Computed values

Within PBEsol, AlNaS$_{2}$ (R3m) (remark: doubtful) is found to have a direction-averaged hole mass m$_{h}$ (harmonic mean) of 0.768 m0.

NaRbO (R$\bar{3}$m) was studied in r2SCAN (remark: doubtful), where its direction-averaged hole mass m$_{h}$ (harmonic mean) equals 8.329 m0.

Within vdW-DF-C09, Au$_{2}$SiS$_{3}$ (Cc) is found to have a direction-averaged hole mass m$_{h}$ (harmonic mean) of 0.646 m0.

Within r2SCAN, Ag$_{2}$SiO$_{3}$ (P2$_{1}$/c) is found to have a direction-averaged hole mass m$_{h}$ (harmonic mean) of 1.836 m0, a G$_{VRH}$ of 14.40 GPa, a polycrystalline Young's modulus (Hill) of 39.44 GPa, a ν$_{H}$ of 0.370 and a polycrystalline longitudinal sound velocity of 3.478 km s⁻¹.

Al$_{2}$Cu$_{2}$SeS$_{3}$ (C2) was studied in r2SCAN, where its direction-averaged hole mass m$_{h}$ (harmonic mean) equals 0.716 m0.

Within rMS-RPBEl, AgHgPS4 (Pc) is found to have a direction-averaged hole mass m$_{h}$ (harmonic mean) of 0.887 m0.

KNaMg2As2 (P4mm) was studied in LDA (remark: doubtful), where its direction-averaged hole mass m$_{h}$ (harmonic mean) equals 0.300 m0.

Within r2SCAN, Na$_{2}$TeBr$_{6}$ (Fm$\bar{3}$m) is found to have a direction-averaged hole mass m$_{h}$ (harmonic mean) of 1.409 m0.

AlGaO6Si2 (P31m) was studied in PBEsol, where its direction-averaged hole mass m$_{h}$ (harmonic mean) equals 0.688 m0, its G$_{VRH}$ equals 73.21 GPa, its polycrystalline Young's modulus (Hill) equals 187.8 GPa, its maximum zone-centre vibrational frequency of the computational cell equals 810.8 cm⁻¹, its ΔH$_{mix}$ relative to GaSiO$_{3}$ (P$\bar{3}$1m) and AlSiO$_{3}$ (P$\bar{3}$1m) equals -18.16 meV/atom and its ν$_{H}$ equals 0.283.

Within r2SCAN, AuCNS (R3m) is found to have a direction-averaged hole mass m$_{h}$ (harmonic mean) of 0.603 m0.

Within PBEsol, HgK$_{2}$SiS$_{4}$ (I$\bar{4}$2m) is found to have a direction-averaged hole mass m$_{h}$ (harmonic mean) of 1.493 m0.

Within TASK, CaBeSbH (P3m1) is found to have a direction-averaged hole mass m$_{h}$ (harmonic mean) of 0.281 m0.

InCd$_{2}$NaSe$_{4}$ (I$\bar{4}$2m) was studied in r²SCAN+D4, where its direction-averaged hole mass m$_{h}$ (harmonic mean) equals 0.387 m0 and its maximum zone-centre vibrational frequency of the computational cell equals 214.6 cm⁻¹.

InTlK$_{2}$O$_{4}$ (P2/m) was studied in r²SCAN+D3(BJ)-ATM (remark: doubtful), where its direction-averaged hole mass m$_{h}$ (harmonic mean) equals 1.367 m0.

Sr$_{3}$Ra$_{3}$SO$_{5}$ (Cm) was studied in r2SCAN (remark: doubtful), where its direction-averaged hole mass m$_{h}$ (harmonic mean) equals 1.520 m0.

CuRbSe (P$\bar{6}$m2) was studied in MN15-L, where its direction-averaged hole mass m$_{h}$ (harmonic mean) equals 0.380 m0.

Within r²SCAN+rVV10, Rb2AuF5 (P4/mmm) (remark: doubtful) is found to have a direction-averaged hole mass m$_{h}$ (harmonic mean) of 1.069 m0.

Within r2SCAN, PbSnCaTe$_{3}$ (Imm2) (remark: doubtful) is found to have a direction-averaged hole mass m$_{h}$ (harmonic mean) of 0.197 m0.

Within mTASK, NaYIn2I6 (R3) is found to have a direction-averaged hole mass m$_{h}$ (harmonic mean) of 1.551 m0.

Within PBEsol, ZnCa$_{2}$O$_{3}$ (Cmc2$_{1}$) (remark: doubtful) is found to have a direction-averaged hole mass m$_{h}$ (harmonic mean) of 2.011 m0.

Within v2-sregTM, Ga$_{4}$InAs$_{5}$ (I$\bar{4}$m2) is found to have a direction-averaged hole mass m$_{h}$ (harmonic mean) of 0.099 m0.

Within HSE06, YAlF6 (Fm-3m) (remark: doubtful) is found to have a direction-averaged hole mass m$_{h}$ (harmonic mean) of 3.752 m0.

Within HSE06, AlGa$_{2}$Tl$_{2}$As$_{5}$ (I$\bar{4}$m2) (remark: doubtful: the gap is so narrow that the bands may be inverted) is found to have a direction-averaged hole mass m$_{h}$ (harmonic mean) of 0.037 m0.

CdBa$_{2}$Te$_{2}$F$_{2}$ (P$\bar{4}$m2) was studied in r2SCAN, where its direction-averaged hole mass m$_{h}$ (harmonic mean) equals 0.719 m0.

RbTaSCl4 (C2) was studied in rVV10 (remark: doubtful), where its direction-averaged hole mass m$_{h}$ (harmonic mean) equals 3.260 m0.

Within PBEsol, AuNaS$_{3}$ (C2/c) is found to have a direction-averaged hole mass m$_{h}$ (harmonic mean) of 1.236 m0.

Within r²SCAN+D4, Cd$_{2}$Si$_{2}$P$_{3}$As (C2) is found to have a direction-averaged hole mass m$_{h}$ (harmonic mean) of 0.259 m0.

TiCdTeO$_{6}$ (P312) was studied in LDA (remark: doubtful), where its direction-averaged hole mass m$_{h}$ (harmonic mean) equals 1.732 m0.

KN3 (R-3m) was studied in mBEEF, where its direction-averaged hole mass m$_{h}$ (harmonic mean) equals 2.462 m0.

Within LDA, AlAgP$_{2}$Se$_{5}$S (P1) is found to have a direction-averaged hole mass m$_{h}$ (harmonic mean) of 0.505 m0.

Ba$_{2}$RbO$_{6}$At (R$\bar{3}$) was studied in PBEsol, where its direction-averaged hole mass m$_{h}$ (harmonic mean) equals 1.888 m0, its G$_{VRH}$ equals 14.52 GPa, its polycrystalline Young's modulus (Hill) equals 39.73 GPa, its single-crystal elastic constant C11 equals 93.38 GPa and its single-crystal elastic constant C12 equals 42.86 GPa.

Within PBEsol, BeCd$_{4}$S$_{4}$Se (R3m) is found to have a direction-averaged hole mass m$_{h}$ (harmonic mean) of 0.341 m0, a G$_{VRH}$ of 15.46 GPa, a polycrystalline Young's modulus (Hill) of 42.79 GPa, a single-crystal elastic constant C11 of 76.48 GPa and a single-crystal elastic constant C12 of 51.24 GPa.